First-principles data

diamond(111), with one H on each top C atom, after replacing 9.1 H per nm² by F, removal of one surface atom as CF(g), 0.88 nm² supercell; rev-vdW-DF2//r²SCAN+rVV10 (remark: not checked against measurements; an upper bound); removal energy of the most easily removed site found, with surface species providing any ligands: 9.54 eV
O-covered GaAs(110) at a coverage of 17.7 O atoms/nm², starting from the clean surface, removal of one surface atom as Ga(g), 1.35 nm² supercell; RPBE//r²SCAN+rVV10 (remark: not checked against measurements; a rebuilt layer, which a real surface needn't reach; an upper bound); removal energy of the most easily removed site found, with surface species providing any ligands: 5.61 eV
amorphous Si2N2O (1.7 NH2, 3.4 OH, 3.4 NH per nm²) with 5.1 HF per nm² adsorbed, removal of one surface atom as NH3(g), 1.18 nm² supercell; RPBE//r²SCAN+rVV10 (remark: not checked against measurements; a rebuilt layer, which a real surface needn't reach; an upper bound; one patch of a glass that a learned potential made; the starting surface has a lower form); removal energy of the most easily removed site found, with surface species providing any ligands: 0.20 eV
H-saturated Ge(111) (one H bonded to each top Ge atom) after 1.6 H per nm² has been adsorbed, removal of one surface atom as GeH2(g), 1.25 nm² supercell; r²SCAN+rVV10 (remark: not checked against measurements; a rebuilt layer, which a real surface needn't reach; an upper bound); removal energy of the most easily removed site found, with surface species providing any ligands: 3.66 eV
clean Ag(100) surface after uptake of 3.0 O atoms/nm², removal of one surface atom as Ag(g), 1.33 nm² supercell; rev-vdW-DF2//r²SCAN+rVV10 (remark: not checked against measurements; an upper bound); removal energy of the most easily removed site found, with surface species providing any ligands: 3.24 eV
HCl-adsorbed rutile GeO2(110) (surface density 5.6 HCl nm⁻², no preadsorbed species), removal of one surface atom as GeCl4(g), 1.07 nm² supercell; r²SCAN+rVV10 (remark: not checked against measurements; an upper bound; sensitive to the slab's thickness); removal energy of the most easily removed site found, with surface species providing any ligands: 2.42 eV
HCl-dosed β-Si3N4(10-10) with 4.5 nm⁻² NH2 and 4.5 nm⁻² NH, at HCl coverage 1.5 nm⁻², removal of one surface atom as NH3(g), 1.32 nm² supercell; rev-vdW-DF2//r²SCAN+rVV10 (remark: not checked against measurements; an upper bound); removal energy of the most easily removed site found, with surface species providing any ligands: 0.86 eV
initially bare InP(110), after adsorbing 10.9 Br per nm², removal of one surface atom as PBr3(g), 1.47 nm² cell; r²SCAN+rVV10 (remark: not checked against measurements; a rebuilt layer, which a real surface needn't reach; an upper bound); removal energy of the most easily removed site found, with surface species providing any ligands: 3.80 eV
initially bare ZrN(100), after adsorbing 19.1 O per nm², removal of one surface atom as Zr(g), 0.84 nm² cell; r²SCAN+rVV10 (remark: not checked against measurements; a rebuilt layer, which a real surface needn't reach; an upper bound; the slab may be too thin); removal energy of the most easily removed site found, with surface species providing any ligands: 13.87 eV
8.2 Br atoms nm⁻² on initially bare Si0.5Ge0.5(100) with p(2×2) buckled dimers, removal of one surface atom as SiBr2(g), 1.23 nm² supercell; RPBE//r²SCAN+rVV10 (remark: not checked against measurements; a rebuilt layer, which a real surface needn't reach; an upper bound; one random arrangement of the alloy); removal energy of the most easily removed site found, with surface species providing any ligands: 1.67 eV
initially bare 4H-SiC(11-20), after adsorbing 29.8 H per nm², removal of one surface atom as CH4(g), 1.07 nm² cell; RPBE//r²SCAN+rVV10 (remark: not checked against measurements; a rebuilt layer, which a real surface needn't reach; an upper bound); removal energy of the most easily removed site found, with surface species providing any ligands: 1.63 eV
initially bare Au(100), after adsorbing 8.9 H per nm², removal of one surface atom as Au(g), 1.34 nm² cell; r²SCAN+rVV10 (remark: not checked against measurements; an upper bound); removal energy of the most easily removed site found, with surface species providing any ligands: 4.33 eV
initially bare Si(111), with adatoms and rest atoms (2×2), after adsorbing 5.9 HCl per nm², removal of one surface atom as SiCl3(g), 1.53 nm² cell; HSE06//r²SCAN+rVV10 (remark: not checked against measurements; a rebuilt layer, which a real surface needn't reach; an upper bound); removal energy of the most easily removed site found, with surface species providing any ligands: 2.67 eV
Cl-covered GaN(10-10) at a coverage of 4.1 Cl atoms/nm², starting from the clean surface, removal of one surface atom as GaCl3(g), 0.99 nm² supercell; HSE06//r²SCAN+rVV10 (remark: not checked against measurements; an upper bound); removal energy of the most easily removed site found, with surface species providing any ligands: 5.34 eV
clean W(110) surface after uptake of 10.6 Br atoms/nm², removal of one surface atom as WBr4(g), 0.85 nm² supercell; rev-vdW-DF2//r²SCAN+rVV10 (remark: not checked against measurements; an upper bound); removal energy of the most easily removed site found, with surface species providing any ligands: 4.45 eV
clean Ru(10-10) surface after uptake of 8.7 F atoms/nm², removal of one surface atom as RuF4(g), 0.92 nm² supercell; RPBE//r²SCAN+rVV10 (remark: not checked against measurements; an upper bound; its electronic state is in doubt; r2SCAN+rVV10's magnetism here may be an artefact); removal energy of the most easily removed site found, with surface species providing any ligands: 4.89 eV